Computed values

According to DFT-r2SCAN, a substitutional cobalt impurity at the titanium site in anatase titanium dioxide (lowest-energy structure taken separately for each charge) (remark: not checked against measurements) has a defect relaxation volume in charge state -1 at E<sub>F</sub> = E<sub>VBM</sub> of 0.2 Å3 and a V<sub>rel</sub> (q = -1, E<sub>F</sub> = CBM) of 0.8 Å3.
According to DD-r²SCAN, a substitutional iron impurity at the hafnium site in monoclinic hafnia in P2<sub>1</sub>/c (lowest-energy structure taken separately for each charge) (remark: not checked against measurements) has a defect relaxation volume in charge state -1 at E<sub>F</sub> = E<sub>VBM</sub> of -1.0 Å3 and a V<sub>rel</sub> (q = -1, E<sub>F</sub> = CBM) of -2.3 Å3.
According to DFT-r2SCAN, H<sub>i</sub> migration in TaB<sub>2</sub> (tantalum diboride) in P6/mmm ((001) in-plane diffusion, highest-lying saddle configuration, hydrogen neighboured by 2 B) (remark: the real crystal is probably full of vacancies, unlike this ideal one; rough, from a coarse k-mesh) has a trace of the relaxation volume tensor of 3.6 Å3.
At the DFT-HSE06 level, interstitial N next to interstitial N in wurtzite AlN in P63mc (in its lowest form at each charge) (remark: not checked against measurements) shows a defect relaxation volume in charge state +1 at E<sub>F</sub> = E<sub>VBM</sub> of 18.3 Å3, a V<sub>rel</sub> (q = +1, E<sub>F</sub> = CBM) of 25.3 Å3, a ∂E^f/∂ε<sub>biax</sub>, (001) plane, tensile ε > 0, q = +1, E<sub>F</sub> = VBM of -448 meV/%, a dE_f/dε for uniaxial stress ∥ [100] (ε > 0 in tension, q = +1, E<sub>F</sub> = E<sub>VBM</sub>, min. over orientations) of -243 meV/% and an upper limit over orientations of the formation energy vs. tensile strain slope, uniaxial stress along [100], charge +1, Fermi energy at the valence band edge of -11 meV/%.
At the DFT-r2SCAN level, Al on Cu's site paired with interstitial Cu in Cu3Al in Pmmn (lowest such form found, with the a axis shorter than b) shows a relaxation volume in a 128-site supercell of 25.3 Å3, a Bader charge of the Al antisite atom of 1.32 e and a Bader charge on the interstitial Cu atom of -0.97 e.
At the DFT-r2SCAN level, substitutional germanium adjacent to a lattice vacancy in cubic diamond (carbon) (lowest-energy structure taken separately for each charge) shows a defect relaxation volume in charge state -2 at E<sub>F</sub> = E<sub>VBM</sub> of 5.8 Å3, a V<sub>rel</sub> (q = -2, E<sub>F</sub> = CBM) of 4.1 Å3, a ∂E^f/∂ε<sub>biax</sub>, (001) plane, tensile ε > 0, q = -2, E<sub>F</sub> = VBM of -289 meV/%, a dE_f/dε for uniaxial stress ∥ [110] (ε > 0 in tension, q = -2, E<sub>F</sub> = E<sub>VBM</sub>, min. over orientations) of -310 meV/% and an upper limit over orientations of the formation energy vs. tensile strain slope, uniaxial stress along [110], charge -2, Fermi energy at the valence band edge of 24 meV/%.
At the DFT-HSE06 level, In on Zn's site in InGaZnO4 in P2/m (with its cations ordered, in its lowest form at each charge) (remark: not checked against measurements) shows a defect relaxation volume in charge state +1 at E<sub>F</sub> = E<sub>VBM</sub> of 8.8 Å3, a V<sub>rel</sub> (q = +1, E<sub>F</sub> = CBM) of 12.5 Å3, a ∂E^f/∂ε<sub>biax</sub>, (001) plane, tensile ε > 0, q = +1, E<sub>F</sub> = VBM of 19 meV/% and a slope of defect formation energy vs. tensile strain, uniaxial stress along [100], charge +1, Fermi level at the valence band edge of -8 meV/%.
At the DFT-HSE06 level, a substitutional carbon impurity at the boron site in cubic boron nitride (lowest-energy structure taken separately for each charge) (remark: not checked against measurements) shows a defect relaxation volume in charge state +1 at E<sub>F</sub> = E<sub>VBM</sub> of -1.2 Å3, a V<sub>rel</sub> (q = +1, E<sub>F</sub> = CBM) of -0.7 Å3, a ∂E^f/∂ε<sub>biax</sub>, (001) plane, tensile ε > 0, q = +1, E<sub>F</sub> = VBM of 49 meV/% and a slope of defect formation energy vs. tensile strain, uniaxial stress along [110], charge +1, Fermi level at the valence band edge of 25 meV/%.
According to DFT-HSE06, an argon interstitial in monoclinic zirconium dioxide (minimum-energy geometry along the jump path) (remark: not checked against measurements) has a V<sub>rel</sub> (q = 0) of 11.3 Å3.
According to DFT-r2SCAN, C<sub>i</sub> migration in intermetallic OsAl in Pm-3m (C surrounded by 2 Os and 2 Al at the rate-determining saddle point for three-dimensional diffusion) (remark: rough, from a coarse k-mesh) has a trace of the relaxation volume tensor of 10.7 Å3.
According to RPBE, a substitutional tungsten impurity at the nickel site adjacent to the nickel vacancy in MnP-type nickel monosilicide in Pnma (minimum-energy geometry along the jump path) (remark: a rival form or path lies close; not checked against measurements) has a trace of the relaxation volume tensor of 4.0 Å3.
According to DFT-r2SCAN, a zinc interstitial in zinc-blende Si<sub>0.5</sub>Ge<sub>0.5</sub> (ordered alloy, ground-state structure in each charge state) (remark: not checked against measurements) has a defect relaxation volume in charge state +2 at E<sub>F</sub> = E<sub>VBM</sub> of 13.7 Å3, a V<sub>rel</sub> (q = +2, E<sub>F</sub> = CBM) of 8.0 Å3, a ∂E^f/∂ε<sub>biax</sub>, (001) plane, tensile ε > 0, q = +2, E<sub>F</sub> = VBM of -94 meV/% and a slope of defect formation energy vs. tensile strain, uniaxial stress along [110], charge +2, Fermi level at the valence band edge of -45 meV/%.
According to DD-r²SCAN, an osmium interstitial in c-silicon (lowest-energy structure taken separately for each charge) has a V<sub>rel</sub> (q = 0) of 1.1 Å3, a dE_f/dε for biaxial strain in the (001) plane, tension positive, q = 0 of -9 meV/% and a formation energy change per unit tensile strain under [110] uniaxial stress, defect charge 0 of -4 meV/%.
At the DFT-r2SCAN level, a substitutional ruthenium impurity at the indium site in bixbyite indium(III) oxide (lowest-energy structure taken separately for each charge) (remark: not checked against measurements) shows a defect relaxation volume in charge state +2 at E<sub>F</sub> = E<sub>VBM</sub> of -3.9 Å3 and a V<sub>rel</sub> (q = +2, E<sub>F</sub> = CBM) of 6.9 Å3.
At the DFT-r2SCAN level, a substitutional tantalum impurity at the titanium site adjacent to the titanium vacancy in δ-titanium nitride (minimum-energy geometry along the jump path) (remark: not checked against measurements) shows a trace of the relaxation volume tensor of -0.6 Å3.
According to DFT-r2SCAN, N migration by the interstitial mechanism in TiAl3 in I4/mmm (at the highest saddle for diffusion in three dimensions, N next to 3 Al and 1 Ti) (remark: rough, from a coarse k-mesh) has a trace of the relaxation volume tensor of 5.3 Å3.
At the DFT-r2SCAN level, O<sub>i</sub> migration in titanium aluminum carbide Ti<sub>2</sub>AlC in P6<sub>3</sub>/mmc (at the energy maximum along the (001) in-plane migration path, 1 Al and 2 Ti around O) (remark: rough, from a coarse k-mesh) shows a trace of the relaxation volume tensor of 2.8 Å3.
According to DFT-PBEsol, Si on Ni's site in NiSi2 in Fm-3m (remark: not checked against measurements) has a trace of the relaxation volume tensor of 9.0 Å3, a rate of change of formation energy with (001) in-plane biaxial tensile strain of -52 meV/% and a strain derivative of the defect formation energy under uniaxial tension along [100] of -15 meV/%.
At the DFT-r2SCAN level, Cl<sub>i</sub> migration in TaN (tantalum nitride) in P-62m (Cl on the N site with that atom kicked out in the ground state, at the highest saddle point for 3D diffusion, where Cl has 4 Ta and 6 N neighbors and host N is off-lattice) (remark: rough, from a coarse k-mesh) shows a trace of the relaxation volume tensor of 21.2 Å3.
According to DFT-HSE06, a substitutional arsenic impurity at the oxygen site in zincite (zinc oxide) (lowest-energy structure taken separately for each charge) (remark: not checked against measurements) has a V<sub>rel</sub> (q = 0) of 16.6 Å3, a dE_f/dε for biaxial strain in the (001) plane, tension positive, q = 0 of -126 meV/%, a strain derivative of the defect formation energy for uniaxial stress along [100] (tensile strain positive), charge state 0, minimum over defect orientations of -59 meV/% and a strain sensitivity of the defect formation energy under [100] uniaxial tensile stress, signed maximum over orientations (q = 0) of -24 meV/%.
At the DFT-r2SCAN level, a chlorine interstitial in zinc-blende gallium phosphide (minimum-energy geometry along the jump path) (remark: a rival form or path lies close; not checked against measurements) shows a defect relaxation volume in charge state +1 at E<sub>F</sub> = E<sub>VBM</sub> of 24.7 Å3 and a V<sub>rel</sub> (q = +1, E<sub>F</sub> = CBM) of 21.6 Å3.
According to DFT-PBEsol, substitutional manganese in Ni (nickel) in Fm-3m (remark: the same calculation in RPBE missed its lab check) has a trace of the relaxation volume tensor of 1.6 Å3, a rate of change of formation energy with (111) in-plane biaxial tensile strain of -33 meV/% and a strain derivative of the defect formation energy under uniaxial tension along [100] of -6 meV/%.
At the DFT-r2SCAN level, a gallium interstitial in ordered Hf<sub>0.5</sub>Zr<sub>0.5</sub>O<sub>2</sub> in Pc (ordered phase of the alloy, lowest-energy point on the hopping path) (remark: a rival form or path lies close; not checked against measurements) shows a defect relaxation volume in charge state +1 at E<sub>F</sub> = E<sub>VBM</sub> of 13.3 Å3 and a V<sub>rel</sub> (q = +1, E<sub>F</sub> = CBM) of 15.4 Å3.
According to HSEsol, Co on Mg's site in MgO in Fm-3m (in its lowest form at each charge) (remark: not checked against measurements) has a defect relaxation volume in charge state -1 at E<sub>F</sub> = E<sub>VBM</sub> of 2.9 Å3 and a V<sub>rel</sub> (q = -1, E<sub>F</sub> = CBM) of -7.2 Å3.
At the DFT-PBEsol level, substitutional cobalt in body-centered cubic niobium (remark: this method missed its lab check) shows a trace of the relaxation volume tensor of -8.1 Å3.
At the DFT-HSE06 level, a substitutional zinc impurity at the lanthanum site in hexagonal lanthana in P-3m1 (lowest-energy structure taken separately for each charge) (remark: not checked against measurements) shows a defect relaxation volume in charge state -1 at E<sub>F</sub> = E<sub>VBM</sub> of -1.0 Å3, a V<sub>rel</sub> (q = -1, E<sub>F</sub> = CBM) of -1.8 Å3, a ∂E^f/∂ε<sub>biax</sub>, (001) plane, tensile ε > 0, q = -1, E<sub>F</sub> = VBM of 100 meV/% and a slope of defect formation energy vs. tensile strain, uniaxial stress along [100], charge -1, Fermi level at the valence band edge of 17 meV/%.
At the DFT-r2SCAN level, a substitutional tungsten impurity at the cobalt site in B20 cobalt monosilicide in P2<sub>1</sub>3 (remark: not checked against measurements) shows a trace of the relaxation volume tensor of 11.7 Å3, a m<sub>loc</sub> (solute) of 0.4 Bohr magnetons, a defect-induced magnetic moment change ΔM of 3.5 Bohr magnetons, a rate of change of formation energy with (001) in-plane biaxial tensile strain of -223 meV/% and a strain derivative of the defect formation energy under uniaxial tension along [100] of -81 meV/%.
At the DFT-r2SCAN level, the phosphorus self-interstitial in zinc-blende indium phosphide in F-43m (lowest-energy structure taken separately for each charge) shows a defect relaxation volume in charge state +1 at E<sub>F</sub> = E<sub>VBM</sub> of 23.1 Å3, a V<sub>rel</sub> (q = +1, E<sub>F</sub> = CBM) of 36.7 Å3, a lowest (most negative or least positive) strain derivative of the formation energy among defect orientations, (001) biaxial tension, charge state +1, Fermi level at the valence band maximum of -159 meV/%, a maximum dE_f/dε over defect orientations for biaxial tensile strain in the (001) plane, q = +1, E<sub>F</sub> at the VBM of 50 meV/%, a dE_f/dε for uniaxial stress ∥ [110] (ε > 0 in tension, q = +1, E<sub>F</sub> = E<sub>VBM</sub>, min. over orientations) of -83 meV/% and an upper limit over orientations of the formation energy vs. tensile strain slope, uniaxial stress along [110], charge +1, Fermi energy at the valence band edge of 52 meV/%.
According to DFT-HSE06, the lanthanum vacancy in rhombohedral LAO (lowest-energy structure taken separately for each charge) (remark: rough, as the host's stress is far from linear; not checked against measurements) has a defect relaxation volume in charge state -3 at E<sub>F</sub> = E<sub>VBM</sub> of 0.1 Å3, a V<sub>rel</sub> (q = -3, E<sub>F</sub> = CBM) of 4.5 Å3, a ∂E^f/∂ε<sub>biax</sub>, (001) plane, tensile ε > 0, q = -3, E<sub>F</sub> = VBM of 52 meV/% and a slope of defect formation energy vs. tensile strain, uniaxial stress along [100], charge -3, Fermi level at the valence band edge of 12 meV/%.
According to DD-r²SCAN, N on O's site next to N on O's site in α-Al2O3 in R-3c (in its lowest form at each charge) (remark: not checked against measurements) has a defect relaxation volume in charge state +1 at E<sub>F</sub> = E<sub>VBM</sub> of 5.5 Å3 and a V<sub>rel</sub> (q = +1, E<sub>F</sub> = CBM) of 13.6 Å3.
At the RPBE level, a substitutional ruthenium impurity at the cobalt site adjacent to the cobalt vacancy in CaF2-type cobalt disilicide (minimum-energy geometry along the jump path) (remark: a rival form or path lies close; not checked against measurements) shows a trace of the relaxation volume tensor of 0.7 Å3.
At the DFT-r2SCAN level, an oxygen interstitial in intermetallic IrAl in Pm-3m shows a relaxation volume in a 216-site supercell of 12.3 Å3, a d<sub>min</sub>(defect–Al) of 1.80 angstrom and a QTAIM charge of the O defect atom of -1.49 e.